DFT results

- (110)-oriented TiNi2Ga surface (P4/mmm, #123), 6.4 Å thick layer: hybrid DFT (HSE06) WF 4.5 eV
- BeZnS2 (I-42d), (110) surface, 7.2 Å film: DFT (PBEsol) ionization potential (IP) 6.3 eV
- (100)-oriented TaVMo surface (P4/nmm, #129), 7.8 Å thick layer: DFT (r2SCAN) specific surface energy 2.9 J m-2
- (100)-oriented AgCu2Al4 surface (I4mm, #107), 4.1 Å thick layer: WC (remark: doubtful: the cell's symmetry or starting geometry may have kept it from a lower structure) specific surface energy 1.4 J m-2